Calculated properties

formula  space group  system  functional  remark  result
Mg2CdHgZn2Te6  P2  +1.2% biaxial strain in the (001) plane  DFT (PBEsol)  -  strain-induced change in total energy 2.016 meV atom⁻¹; half-trace of the in-plane stress tensor (compression negative) 0.938 GPa
cubic GaAlY₆C₂  Fm3̄m  -  HSE06 hybrid DFT  -  E_f -0.60 eV per atom
tetragonal Ag₄Ti₃Sc  I4mm  -  RPA@r2SCAN  -  E_f -0.06 eV per atom
orthorhombic Y₂S₂Se  Immm  -  WC  -  hole effective mass (harmonic mean over directions) 0.627 m0
2H delafossite CuYO₂  -  at 5 GPa  HSE06+BSE  -  lowest direct exciton binding energy 0.854 eV; n(589 nm) with excitonic effects 2.381
Nb5Ru  P4/mmm  -0.8% uniaxial strain along [100]  PET-OMat-S (machine-learned potential)  -  strain-induced change in total energy 0.587 meV atom⁻¹; uniaxial stress (tension positive) -1.356 GPa
CdSc2Se4  P-42m  -  TASK  -  calculated E_gap 2.80 eV
cubic PdZnP  F4̄3m  -  MACE-MPA-0 (machine-learned potential)  -  bulk modulus B 100 GPa
orthorhombic Ga₂In₂Mg₄SrBa  Amm2  -  r2SCAN meta-GGA  -  a-axis length 6.676 Å; b-axis length 6.654 Å; c-axis length 12.13 Å; crystal density 4.260 g/cc; avg. NN distance rNN 2.924 Å
perovskite AlTi₃C  -  -  OFR2  -  mean density of states in a window of roughly ±0.4 eV centred on EF 0.664 states/eV per atom
monoclinic Cd₂Hg₂Se₃Te  Pm  -0.75% biaxial strain in the (100) plane  PET-OMAD-S+D3(BJ) (machine-learned potential)  without LO-TO splitting  maximum zone-center phonon frequency (no LO-TO splitting) 201 cm^-1
rhombohedral TaScSr₂O₆  R3̄  -  r2SCAN meta-GGA  -  crystal density 6.295 g/cc; avg. NN distance rNN 2.110 Å; a-axis length 5.718 Å; c-axis length 13.89 Å; average Ta-site bond length (6 nearest neighbors) 1.986 Å
tetragonal CuPtTi  P4/nmm  -  r2SCAN meta-GGA  -  E_f -0.63 eV per atom
trigonal InSnPSe  P3m1  -  r2SCAN+rVV10  -  electron effective mass m* 0.08 m0
monoclinic Au₄SnSiBi₄  Pm  -  DFT (PBEsol)  -  bulk modulus B 65 GPa
monoclinic CaSr₂BaSe₄  P2/m  -  r2SCAN meta-GGA  -  average Se-site bond length (6 nearest neighbors) 3.150 Å